Calculations on Mo_Lu in M'-TaLuO₄ (P2/c) (substitution level 1/4) with PBEsol yield a net spin magnetisation per cell of 2.999 μ_B and a maximum site-projected spin moment of 2.288 μ_B. Calculations on Co_Pd in GaCuPdO₄ (Imma) (substitution level 1/4) with AM05+SOC yield a net spin magnetisation per cell of 0.950 μ_B, a maximum site-projected spin moment of 0.224 μ_B and a maximum absolute m_orb over all atomic sites of 0.028 μ_B. Calculations on Mn_Al in B1 AlN (substitution level 1/16) with r2SCAN yield a net spin magnetisation per cell of 4 μ_B and a maximum site-projected spin moment of 3.518 μ_B. Calculations on Cd_Al in Al₂CaB₂O₇ (R32) (substitution level 1/8) with vdW-DF-cx yield a net spin magnetisation per cell of 1 μ_B and a maximum site-projected spin moment of 0.454 μ_B. With r2SCAN+rVV10, we obtain for a neutral Li interstitial in Cu2MnSiSe4 (I-42m) (32-atom cell) a net spin magnetisation per cell of 19.07 μ_B and a maximum site-projected spin moment of 4.315 μ_B. With PBEsol, we obtain for Cr_Ge in GeCu₂O₄ (C2/c) (substitution level 1/4) (remark: doubtful: it relaxed to a cell whose proportions differ from the given one's by over 8%) a net spin magnetisation per cell of 0.001 μ_B and a maximum site-projected spin moment of 0.440 μ_B. Calculations on Gd_Ba in tetragonal WBaO₄ (with 25% gadolinium) with r2SCAN yield a net spin magnetisation per cell of 6 μ_B and a maximum site-projected spin moment of 6.904 μ_B. With r2SCAN+D3(BJ), we obtain for Sr_La in a sheet of TlLaI (substitution level 1/8) (remark: doubtful: the moment doesn't fit the electron count, so bands are partly filled on this k-mesh) a net spin magnetisation per cell of 0.514 μ_B and a maximum site-projected spin moment of 0.029 μ_B. With rev-vdW-DF2, we obtain for Ir_Nb in NbLaBa₂O₆ (C2/m) (substitution level 1/4) a net spin magnetisation per cell of 2 μ_B. Calculations on Bi_Si in FeCrSi (F4̄3m) (substitution level 1/16) with vdW-DF-cx (remark: doubtful: the moment doesn't fit the electron count, so bands are partly filled on this k-mesh) yield a net spin magnetisation per cell of 0.629 μ_B and a maximum site-projected spin moment of 0.071 μ_B. Calculations on neutral V_As (site 4 of 5) in Al₅GaAs₅Sb (Pm) (48-atom simulation cell) with BEEF-vdW yield a net spin magnetisation per cell of 0.995 μ_B and a maximum site-projected spin moment of 0.052 μ_B. Calculations on Br substituting for Ge in pyrite-type GeN2 (Pa-3) (1 in 8) with Hartree-Fock yield a net spin magnetisation per cell of 1 μ_B and a maximum site-projected spin moment of 0.164 μ_B.